We ran r2SCAN on CuPd5Se8 (C2/m, no. 12) (slab: large) and found that its hydrogen adsorption energy calculated with the r²SCAN functional is -0.08 eV.

We ran r2SCAN on a (0001)-oriented In4Pt4Y surface (P63/mmc, no. 194) (slab: large) and found that its hydrogen adsorption energy calculated with the r²SCAN functional is -0.19 eV, its energy of adsorption of CO (r²SCAN meta-GGA) is -0.885 eV and its r2SCAN adsorption energy of H relative to that of CO is 0.69 eV.

We ran r2SCAN on the (111) surface of NbMnCo4 (F-43m) (slab: large) and found that its hydrogen adsorption energy calculated with the r²SCAN functional is -0.84 eV, its energy of adsorption of OH (r²SCAN meta-GGA) is -1.43 eV and its r2SCAN adsorption energy of H relative to that of OH is 0.59 eV.

When the (114) surface of Ni4SiP (Pnma) is calculated with r2SCAN, the hydrogen adsorption energy calculated with the r²SCAN functional is -0.68 eV, the nitrogen adsorption energy calculated with the r²SCAN functional is -0.03 eV and the r2SCAN-calculated ΔΔE_ads(H − N) is -0.654 eV.

We ran r2SCAN on a (001)-oriented PtRe2Ti3 surface (P4/mmm, no. 123) and found that its hydrogen adsorption energy calculated with the r²SCAN functional is -0.728 eV.

We ran r2SCAN on a (0001)-oriented Bi3Pd2Te surface (P-3m1, no. 164) and found that its hydrogen adsorption energy calculated with the r²SCAN functional is 0.51 eV, its oxygen adsorption energy calculated with the r²SCAN functional is 1.49 eV and its r2SCAN-calculated ΔΔE_ads(H − O) is -0.98 eV.

When a (100)-oriented N7OTi8 surface (Fm-3m, no. 225) is calculated with r2SCAN, the hydrogen adsorption energy calculated with the r²SCAN functional is -0.27 eV, the energy of adsorption of OH (r²SCAN meta-GGA) is -1.532 eV and the r2SCAN adsorption energy of H relative to that of OH is 1.26 eV.

We ran r2SCAN on a (001)-oriented GeSbTi surface (P4/nmm, no. 129) and found that its hydrogen adsorption energy calculated with the r²SCAN functional is -0.09 eV, its energy of adsorption of OH (r²SCAN meta-GGA) is 0.087 eV and its r2SCAN adsorption energy of H relative to that of OH is -0.18 eV.

When the (012) surface of Ni3PdSi4 (P21/m) is calculated with r2SCAN, the hydrogen adsorption energy calculated with the r²SCAN functional is -0.65 eV, the sulfur adsorption energy calculated with the r²SCAN functional is -1.205 eV and the r2SCAN-calculated ΔΔE_ads(H − S) is 0.55 eV.

When SrMg8Ag4 (I4/mmm) is calculated with r2SCAN, the hydrogen adsorption energy calculated with the r²SCAN functional is -0.563 eV, the energy of adsorption of CO (r²SCAN meta-GGA) is -1.37 eV and the r2SCAN adsorption energy of H relative to that of CO is 0.81 eV.

When a (010)-oriented FeGeMn4 surface (Cmmm, no. 65) is calculated with r2SCAN, the hydrogen adsorption energy calculated with the r²SCAN functional is -0.45 eV, the nitrogen adsorption energy calculated with the r²SCAN functional is -1.99 eV and the r2SCAN-calculated ΔΔE_ads(H − N) is 1.545 eV.

We ran r2SCAN on the (011) surface of ruthenarsenite (ruthenium monoarsenide) and found that its hydrogen adsorption energy calculated with the r²SCAN functional is -0.28 eV, its energy of adsorption of CO (r²SCAN meta-GGA) is -1.806 eV and its r2SCAN adsorption energy of H relative to that of CO is 1.53 eV.

We ran r2SCAN on CuMg2Pd5 (Pbam, no. 55) and found that its hydrogen adsorption energy calculated with the r²SCAN functional is -0.69 eV, its sulfur adsorption energy calculated with the r²SCAN functional is -1.595 eV and its r2SCAN-calculated ΔΔE_ads(H − S) is 0.91 eV.

We ran r2SCAN on ReSiTa (Ima2, no. 46) and found that its hydrogen adsorption energy calculated with the r²SCAN functional is -1.08 eV.

We ran r2SCAN on the (10-1) surface of Zr2TaC2 (C2/c) and found that its hydrogen adsorption energy calculated with the r²SCAN functional is -0.94 eV, its energy of adsorption of OH (r²SCAN meta-GGA) is -2.12 eV and its r2SCAN adsorption energy of H relative to that of OH is 1.18 eV.

When a (0001)-oriented Co3FeNi3 surface (R3m, no. 160) (slab: large) is calculated with r2SCAN, the hydrogen adsorption energy calculated with the r²SCAN functional is -0.50 eV, the energy of adsorption of CO (r²SCAN meta-GGA) is -1.655 eV and the r2SCAN adsorption energy of H relative to that of CO is 1.15 eV.